Calculated properties

compound & case & functional & remark & electric quadrupole coupling constant C_Q of the O-17 nucleus [MHz] \\
\hline
a-InGaZnO$_{4}$ & O atom (bonded to 3 In and 1 Zn; to 3 In without the defect; 3.97 Å from the defect) at interstitial H (charge +1; as a hydroxyl; nearest metals Ga at 2.4 Å, Zn at 2.4 Å, Zn at 2.5 Å, Zn at 2.8 Å and Ga at 2.9 Å) & HSE06 on r²SCAN geometries & such values missed their lab check; a learned potential made the glass & 3.46 \\